Computed values

| Crystal | System | Method | Remark | Result |
|---|---|---|---|---|
| amorphous SiO2 with 4.1 OH per nm² | reaction O-H* + Si(nPr)(OMe)3 → O-Si(nPr)(OMe)2* + MeOH (first ligand exchange), 1.45 nm² cell | transition-state theory on ωB97M-V//r2SCAN+rVV10 | r2SCAN+rVV10 missed its lab check on barriers; one patch of a glass that a learned potential made | log₁₀ of the first-order rate constant for reaction from the adsorbed state, in s⁻¹, at 100 °C -6.9; log₁₀ of the first-order rate constant for reaction from the adsorbed state, in s⁻¹, at 200 °C -2.8; log₁₀ of the first-order rate constant for reaction from the adsorbed state, in s⁻¹, at 300 °C -0.1; log₁₀ of the first-order rate constant for reaction from the adsorbed state, in s⁻¹, at 400 °C 1.8 |
| (2×1) Si0.5Ge0.5(100) with one hydrogen atom chemisorbed on each atom of the surface dimers | etch step (*Si)SiH3 + *Ge-H → *Si + *Ge + SiH4(g) (SiH4 leaving, with a neighbour's H; once the site has reacted with 2 H2), Si–H = 1.48/1.48/1.49 Å and Si–Si = 2.35 Å at the reacting Si before scission of its 2.35 Å bond, 1.22 nm² supercell | transition-state theory on rev-vdW-DF2//r2SCAN+rVV10 | r2SCAN+rVV10 missed its lab check on barriers; one random arrangement of the alloy | barrier-crossing rate constant at 25 °C, expressed as log10(k/s⁻¹) -9.2; barrier-crossing rate constant at 250 °C, expressed as log10(k/s⁻¹) 1.0; barrier-crossing rate constant at 600 °C, expressed as log10(k/s⁻¹) 6.5 |